Compound, Case, Functional, Remark, Result
bare (0001) surface of α-Al2O3, "ordered monolayer of the sulfonic acid C18H38O3S (R-SO3H → RSO3* + H*, R = octadecyl, H* on a surface anion), grafting density 5.11 molecules/nm², 1 per simulation cell", optB88-vdW on rev-vdW-DF2 geometries, this kind of calculation missed its lab check; such changes were mostly too negative, "work function shift ΔΦ on coating (vacuum-level step, excluding band bending) -2.04 eV"
bare anatase TiO2(101), "ordered monolayer of the thiol C18H38S (R-SH → RS* + H*, R = octadecyl, H* on a surface anion), 2.58 molecules per nm², 1 per cell", BEEF-vdW on rev-vdW-DF2 geometries, "this kind of calculation missed its lab check; such changes were mostly too negative; protons moved, so the layer isn't quite the equation's product", "work function shift ΔΦ on coating (vacuum-level step, excluding band bending) -1.30 eV"
bare Cu(100) substrate, "ordered monolayer of the thiol C12H23F3S (R-SH → RS* + ½ H2, R = 12,12,12-trifluorododecyl), grafting density 4.51 molecules/nm², 2 per simulation cell", rev-vdW-DF2, this kind of calculation missed its lab check; without the metal adatoms that real thiolates bind; such changes were mostly too negative, Φ_coated − Φ_uncoated 0.24 eV
clean monoclinic HfO2(001), "ordered monolayer of the phosphonic acid C10H6F17O3P (R-PO(OH)2 → RPO3H* + H*, R = 1H,1H,2H,2H-perfluorodecyl, H* on a surface anion), grafting density 2.53 molecules/nm², 2 per simulation cell", optB88-vdW on rev-vdW-DF2 geometries, "this kind of calculation missed its lab check; such changes were mostly too negative; protons moved, so the layer isn't quite the equation's product; includes a rearrangement of the surface", "work function shift ΔΦ on coating (vacuum-level step, excluding band bending) -0.64 eV"
bare rutile SnO2(110), "ordered monolayer of the thiol C8H18S (R-SH → RS* + H*, R = octyl, H* on a surface anion), grafting density 4.66 molecules/nm², 2 per simulation cell", optB88-vdW on rev-vdW-DF2 geometries, "this kind of calculation missed its lab check; sensitive to the slab's thickness; such changes were mostly too negative; the slab's gap closes, so charge may pass between its sides", "work function shift ΔΦ on coating (vacuum-level step, excluding band bending) -2.63 eV"
bare Ru(0001) substrate, "ordered monolayer of the alcohol C12H26O (R-OH → RO* + ½ H2, R = dodecyl), grafting density 3.97 molecules/nm², 1 per simulation cell", BEEF-vdW on rev-vdW-DF2 geometries, this kind of calculation missed its lab check; such changes were mostly too negative, Φ_coated − Φ_uncoated -1.88 eV
bare W(110) substrate, "ordered monolayer of the phosphonic acid C10H6F17O3P (R-PO(OH)2 → RPO3* + H2, R = 1H,1H,2H,2H-perfluorodecyl), grafting density 3.54 molecules/nm², 1 per simulation cell", BEEF-vdW on rev-vdW-DF2 geometries, this kind of calculation missed its lab check; such changes were mostly too negative, Φ_coated − Φ_uncoated 0.43 eV
clean monoclinic WO3(001), "ordered monolayer of the sulfonic acid C18H38O3S (R-SO3H → RSO3* + H*, R = octadecyl, H* on a surface anion), grafting density 3.69 molecules/nm², 2 per simulation cell", rev-vdW-DF2, this kind of calculation missed its lab check; such changes were mostly too negative, "work function shift ΔΦ on coating (vacuum-level step, excluding band bending) -0.01 eV"
clean monoclinic ZrO2(-111), "ordered monolayer of the phosphonic acid C18H39O3P (R-PO(OH)2 → RPO3H* + H*, R = octadecyl, H* on a surface anion), grafting density 4.51 molecules/nm², 2 per simulation cell", BEEF-vdW on rev-vdW-DF2 geometries, "this kind of calculation missed its lab check; such changes were mostly too negative; a proton has passed between the heads, so the equation gives their average form", "work function shift ΔΦ on coating (vacuum-level step, excluding band bending) -0.94 eV"
clean (100) facet of TiN, "ordered monolayer of the phosphonic acid C2H7O3P (R-PO(OH)2 → RPO3H* + ½ H2, R = ethyl), grafting density 3.74 molecules/nm², 1 per simulation cell", optB88-vdW on rev-vdW-DF2 geometries, this kind of calculation missed its lab check; such changes were mostly too negative; noisy by about 0.05 eV, Φ_coated − Φ_uncoated 0.38 eV
β-Si3N4(0001) surface bearing 6.0 OH and 6.0 NH per square nanometer, "ordered monolayer of the silanetriol C18H40O3Si (O-H* + R-Si(OH)3 → O-Si(OH)2R* + H2O, R = octadecyl), grafting density 2 molecules/nm², 1 per simulation cell", r2SCAN+rVV10 on rev-vdW-DF2 geometries, this kind of calculation missed its lab check; such changes were mostly too negative; the silanes aren't cross-linked, "work function shift ΔΦ on coating (vacuum-level step, excluding band bending) -1.41 eV"
α-cristobalite SiO2(101) surface with 4.9 single silanol groups per nm², "ordered monolayer of the silanetriol C10H7F17O3Si (O-H* + R-Si(OH)3 → O-Si(OH)2R* + H2O, R = 1H,1H,2H,2H-perfluorodecyl), grafting density 2.45 molecules/nm², 1 per simulation cell", r2SCAN+rVV10 on rev-vdW-DF2 geometries, this kind of calculation missed its lab check; such changes were mostly too negative; the silanes aren't cross-linked, "work function shift ΔΦ on coating (vacuum-level step, excluding band bending) 0.90 eV"
bare Mo(110) substrate, "ordered monolayer of the thiol C12H26S (R-SH → RS* + ½ H2, R = dodecyl), grafting density 4.09 molecules/nm², 2 per simulation cell", r2SCAN+rVV10 on rev-vdW-DF2 geometries, this kind of calculation missed its lab check; such changes were mostly too negative, Φ_coated − Φ_uncoated -2.00 eV
H-passivated Si(111) surface with one H per top-layer Si, "ordered monolayer of the alkyne C6H10 (Si-H* + R-C≡CH → Si-CH=CHR*, R = butyl), grafting density 3.13 molecules/nm², 2 per simulation cell", r2SCAN+rVV10 on rev-vdW-DF2 geometries, this kind of calculation missed its lab check; such changes were mostly too negative, "work function shift ΔΦ on coating (vacuum-level step, excluding band bending) -0.84 eV"
clean (111) facet of Cu2O, "ordered monolayer of the alcohol C10H5F17O (R-OH → RO* + H*, R = 1H,1H,2H,2H-perfluorodecyl, H* on a surface anion), grafting density 3.23 molecules/nm², 1 per simulation cell", optB88-vdW on rev-vdW-DF2 geometries, "this kind of calculation missed its lab check; such changes were mostly too negative; a non-stoichiometric surface may be more stable; protons moved, so the layer isn't quite the equation's product; includes a rearrangement of the surface", "work function shift ΔΦ on coating (vacuum-level step, excluding band bending) -0.52 eV"
bare Pt(111) substrate, "ordered monolayer of the thiol C18H38S (R-SH → RS* + ½ H2, R = octadecyl), grafting density 4.28 molecules/nm², 2 per simulation cell", optB88-vdW on rev-vdW-DF2 geometries, this kind of calculation missed its lab check; such changes were mostly too negative; noisy by about 0.05 eV, Φ_coated − Φ_uncoated -2.22 eV